When Zn$_{15}$Rh in P312 is calculated with EV93, the density of states within about 0.4 eV of the Fermi energy is 0.236 states/eV per atom.
We ran r2SCAN meta-GGA on the point defect Fe$_{\mathrm{V}}^{×}$ in Ir$_{9}$FeV$_{2}$ in P4/mmm (48-atom supercell) (remark: not the ground state) and found that its density of states within about 0.4 eV of the Fermi energy is 0.672 states/eV per atom, its DOS spin polarization near E$_{F}$ is 15.44 %, its total spin magnetic moment of the cell is 19.3 Bohr magnetons and its maximum local spin moment is 3.370 Bohr magnetons.
We ran DFT (PBEsol) on AgLaMgSi$_{2}$ in I$\bar{4}$m2 and found that its density of states within about 0.4 eV of the Fermi energy is 0.408 states/eV per atom.
We ran DFT (PBEsol) on the point defect P$_{\mathrm{As}}$ in Pt$_{6}$Ba$_{2}$GeAs in R$\bar{3}$m (1 out of 4) and found that its density of states within about 0.4 eV of the Fermi energy is 0.407 states/eV per atom.